First-principles data

At the DFT-HSE06 level, Al2NP (R3m) (-0.8% uniaxial strain along [1-100]) shows a calculated E$_g$^dir of 0.212 eV.
At the DFT-PBE level, C1 Ge1 Hf1 Sn1 (No. 160) (at 2 GPa) shows a calculated band gap E$_g$ of 0.0 eV.
According to GW (G₀W₀@PBEsol), WO3 (Pm-3m) (+1.5% biaxial strain in the (001) plane, other dimensions held) has a calculated band gap E$_g$ of 0.9 eV. When unstrained WO3 (phase not stated) is measured, the band gap is 2.7 eV (indirect, approximate).
According to PET-OMat-S (machine-learned potential), HTaO3 (R-3c) has an atomic volume of 9 Å3/atom.
According to DFT (LDA), Ga2 S1 Se1 (No. 164) (remark: doubtful: it includes the strain energy of another functional's geometry) has a heat of formation of -0.6 eV atom⁻¹.
At the BLYP level, Na2 Nb1 O6 Ta1 (No. 123) shows a calculated band gap E$_g$ of 1.7 eV.
At the HSE06@PBE level, Hf1 O6 Sn3 (No. 123) (at 6 GPa) shows a calculated E$_g$^dir of 2.803 eV.
According to SevenNet-0 (machine-learned potential), Hg2 Se1 Te1 (No. 156) has a K$_0$ of 36 GPa.
At the HSE06@PBE level, Al1 As2 Ga2 P1 (No. 156) (-0.5% biaxial strain in the (0001) plane) shows a calculated E$_g$^dir of 1.598 eV.
According to DFT-PBE, Na2YAuF6 (Fm-3m) has an electron band mass of 0.62 m₀.
At the PET-OMat-S (machine-learned potential) level, C2 Nb3 V1 (No. 156) shows a lowest Γ-point phonon frequency excluding acoustic modes (imaginary reported as negative) of 62.56 1/cm.
At the DFT-PBEsol level, β-Si3N4 (P63/m) (-1.6% biaxial strain in the (0001) plane) shows an ε$_s$ of 8. Experiment gives unstrained Si3N4 (β, P63/m) a static permittivity of 7.9 (ceramic, 298 K).
According to DFT-PBE, W4Cr (R-3m) (-1% biaxial strain in the (11-20) plane) has an atomic volume of 15 Å3/atom.
At the GFN1-xTB (tight binding) level, TiO$_2$ (titanium dioxide) (No. 154) (+2.4% biaxial strain in the (11-20) plane, other dimensions held) (remark: doubtful) shows a m$_h$* (harmonic average over directions) of 2.713 m₀. Experimentally, unstrained TiO2 (anatase, I41/amd) has a hole mass of 0.8 m_e.
At the DFT-PBE level, Hg2O (Pn-3m) (at 2 GPa) (remark: doubtful) shows a density of electronic states g(E) within roughly 0.2 eV on either side of the Fermi level of 0.221 states/eV per atom.
At the DFT-PBE level, Ni1 Si4 Ti3 (No. 6) (+0.75% uniaxial strain along [001]) shows a density of electronic states g(E) within roughly 0.2 eV on either side of the Fermi level of 0.586 states/eV per atom, an energy relative to the unstrained structure of 0.138 meV/atom and a uniaxial normal stress (compression negative) of 0.272 GPa.
At the DFT-PBEsol level, Heusler AuCuZn2 (Fm-3m) shows a lowest Γ-point phonon frequency excluding acoustic modes (imaginary reported as negative) of 105.8 1/cm.
According to PBEsol+D3(BJ), a free-standing 2D crystal of InSe (indium monoselenide) has an electron band mass of 0.18 m₀.
At the DFT-HSE06 level, Sr3MgNb2O9 (P-3m1) shows a calculated band gap E$_g$ of 4.2 eV.
According to MS2, B2 MgSc (Pm-3m) (+1.6% uniaxial strain along [110]) has a calculated band gap E$_g$ of 0.0 eV.
According to HSE06@PBE, a free-standing 2D crystal of Bi1 Sb1 Se1 Te2 has a calculated band gap E$_g$ of 1.2 eV.
According to HSE06@PBE, double perovskite Ba$_2$LuNbO$_6$ has a calculated E$_g$^dir of 4.831 eV.
At the HSE03 level, R8 Si (R-3) (remark: doubtful: so small a gap may close between the k-points) shows a calculated band gap E$_g$ of 0.1 eV. Experiment gives Si (diamond structure, Fd-3m) a band gap of 1.1 eV (0 K).
At the DFT-PBEsol level, a free-standing 2D crystal of Cl1 I1 Ni1 (-1.2% biaxial strain in its plane) shows a mean normal membrane stress (tension positive) of -0.692 N/m.